DFT results

[r2SCAN meta-GGA] Sc2HfTe4 [No. 65], under biaxial strain of +2% in the (001) plane: lattice parameter a = 8.554 angstrom, b = 11.78 angstrom, c-axis length = 4.022 angstrom, ρ = 6.382 g/cm^3, average nearest-neighbour interatomic distance = 2.929 angstrom, minimum first-shell coordination distance d_min of Te = 2.920 angstrom
[DFT (PBEsol)] Pt2Pd [No. 69]: lattice parameter a = 3.888 angstrom, b = 3.901 angstrom, c-axis length = 11.74 angstrom, ρ = 18.52 g/cm^3, average nearest-neighbour interatomic distance = 2.754 angstrom, mean separation ⟨d⟩ between palladium and its 12 closest neighbors = 2.755 angstrom